First-principles data

formula & theory & result \\
\hline
MgAl$_{2}$O$_{4}$ (110) [Fd$\bar{3}$m]/Pb$_{2}$ZrTiO$_{6}$ (100) [I4mm] [perovskite (110)] heterointerface, fit 2 & r2SCAN+rVV10 with HSE06 band edges & valence band discontinuity ΔE$_{v}$ (positive if higher in MgAl$_{2}$O$_{4}$) -1.18 eV \\
LiBr (110) [Fm$\bar{3}$m]/GaN (110) [F$\bar{4}$3m] heterointerface & r2SCAN+rVV10 with HSE06 band edges & valence band discontinuity ΔE$_{v}$ (positive if higher in LiBr) -1.09 eV; conduction band discontinuity ΔE$_{c}$ (positive if higher in LiBr) 2.03 eV \\
ZnS (110) [F$\bar{4}$3m]/Zn$_{2}$PN$_{3}$ (100) [Cmc2$_{1}$] heterointerface & r2SCAN+rVV10 with HSE06 band edges & valence band discontinuity ΔE$_{v}$ (positive if higher in ZnS) 0.385 eV; conduction band discontinuity ΔE$_{c}$ (positive if higher in ZnS) -0.424 eV \\
R-3m Cs2O(0001) on I4/mmm Sr4As2O(001) & r2SCAN+rVV10 with HSE06 band edges & valence band discontinuity ΔE$_{v}$ (positive if higher in Cs$_{2}$O) 0.962 eV; conduction band discontinuity ΔE$_{c}$ (positive if higher in Cs$_{2}$O) 1.48 eV \\